formula & symmetry & system & theory & remark & net moment [μB/atom] \\
\hline
cubic VSrO$_3$ & Pm-3m & spins ferromagnetic & PW91 & doubtful & 0.07 \\
Cs3CuCoO4 & Cmcm & - & PBE+U & - & 0.33 \\
trigonal Pt$_2$PdCo$_3$ & P3m1 & on the lattice of Co3PdNi2 & r2SCAN & - & 1.05 \\
monoclinic MoSeO$_4$ & P2/m & at 7.5 GPa & r2SCAN & - & 0.00 \\
trigonal CrAgCs$_2$Cl$_6$ & P-3m1 & +2% uniaxial strain along [11-20] & HSE06 & - & 0.30 \\
cubic NiCoRuHf & F-43m & - & PBEsol & - & 0.65 \\
Cd2Mn2PAs & P4mm & - & PBEsol & - & 0.00 \\
Nb2VN3 & Immm & - & PBEsol & - & 0.14 \\
orthorhombic MnZnCsF$_6$ & Imma & - & r2SCAN & - & 0.00 \\
orthorhombic Co$_2$Pt$_4$Ge$_3$ & Amm2 & - & PBE & - & 0.17 \\
tetragonal Pt$_6$FeMn & P4/mmm & - & optB86b-vdW & - & 1.09 \\
orthorhombic NbW$_2$VS$_8$ & Pmm2 & -0.8% biaxial strain in the (010) plane & r2SCAN+D3(BJ)-ATM & - & 0.15 \\
V2CN & P-3m1 & spins ferromagnetic & r2SCAN & - & 0.31 \\
rhombohedral Cu$_2$GeSiO$_6$ & R3 & - & PBE & - & 0.10 \\
tetragonal AlRu$_2$Mn & I4/mmm & -3% biaxial strain in the (001) plane, other dimensions held & r2SCAN+rVV10 & - & 0.00 \\
rhombohedral NiFe$_5$O$_8$ & R-3m & -0.5% biaxial strain in the (0001) plane & LDA & not the ground state; doubtful: the cells may be in different spin or electronic states, so their differences needn't come from the stated change & 1.32 \\